Simulation summary

[LDA on r2SCAN+rVV10 geometries] vacuum-separated HfO₂ (010) slab containing 6 cation planes and constructed from the non-centrosymmetric orthorhombic structure (space group Pca2_1), polar axis c, 2×1 cell, bare, 2 Gd for Hf and 1 O vacancy per 53 Å² cell, dopants in the middle layers (remark: not checked against measurements; includes the doped film's leaving its phase): energy of solution of bixbyite Gd₂O₃ with formation of monoclinic HfO₂ = -0.528 eV per Gd